Simulation summary

Crystal & Space group & System & Theory & net magnetic moment μ [μB per atom] \\
\hline
orthorhombic Hf2TiVO8 & Pmm2, No. 25 & +1.6% uniaxial strain along [010] & DFT-PBEsol & 0.08 \\
cubic VFeCoGa & F-43m, No. 216 & -0.8% uniaxial strain along [001] & MS1 & 0.25 \\
RbCo3O6 & C2/m & +2% biaxial strain in the (010) plane, other dimensions held & DFT-PBEsol & 0.20 \\
tetragonal FeBiO4 & I41/a, No. 88 & at 6 GPa & DFT (LDA) & 0.50 \\